DFT results

DFT-r2SCAN run on a-In–Ga–Zn–O with cation ratio In:Ga:Zn = 1:3:2, O atom (bonded to 2 In, 1 Ga and 1 Zn at 1.87 to 2.34 Å), sample 6, generated by quenching, no defect introduced (remark: such values missed their lab check; a learned potential made the glass; the sign means little, as η is near 1) finished: electric quadrupole coupling constant C_Q of the O-17 nucleus = 2.40 MHz, EFG asymmetry parameter η = 0.91
DFT-r2SCAN run on amorphous gallium zinc oxide with an atomic Ga:Zn ratio of 5:1, O atom (bonded to 3 Ga; to 3 Ga and 1 Zn without the defect; 2.89 Å from the defect) at an O vacancy (charge 0; the missing O was bonded to 3 Ga; nearest metals Ga at 1.6 Å, Ga at 1.7 Å, Ga at 2.1 Å, Zn at 2.8 Å and Ga at 3.0 Å) (remark: such values missed their lab check; a learned potential made the glass) finished: electric quadrupole coupling constant C_Q of the O-17 nucleus = 4.44 MHz, EFG asymmetry parameter η = 0.52
LAK on r²SCAN geometries run on a-In–Ga–Zn–O with cation ratio In:Ga:Zn = 4:2:3, O atom (bonded to 2 In and 1 Ga; 2.91 Å from the defect) at an O vacancy with one H 2.2 Å away (charge -1; as H on metal; the missing O was bonded to 2 In and 2 Ga; the metals nearest to the vacant site are In at 1.5 Å, Zn at 1.7 Å, In at 2.3 Å, Ga at 2.8 Å and Ga at 3.7 Å) (remark: such values missed their lab check; a learned potential made the glass; metals trap two of the electrons, and in HSE06 such forms are almost never as stable as charge +1) finished: electric quadrupole coupling constant C_Q of the O-17 nucleus = 4.47 MHz
DFT-r2SCAN run on amorphous indium zinc oxide with an atomic In:Zn ratio of 1:2, O atom (bonded to 1 In and 3 Zn at 1.97 to 2.21 Å), sample 7, generated by quenching, no defect introduced (remark: such values missed their lab check; a learned potential made the glass) finished: electric quadrupole coupling constant C_Q of the O-17 nucleus = 1.91 MHz, EFG asymmetry parameter η = 0.16